DFT results

1. cubic diamond (C), (S_{C} + Cᵢ) complex, charge +1, spin 1/2, about C1 symmetry, nucleus: C with 4 C at 1.50 to 1.56 Å, 2.19 Å from the atom with the most spin: DD-PBE0 on HSE06 geometries carbon-13 contact hyperfine coupling 45.0 MHz, b(¹³C) (where A∥ = a + 2b) 3.85 MHz, spin density integrated over the atom's Voronoi cell 0.034 electrons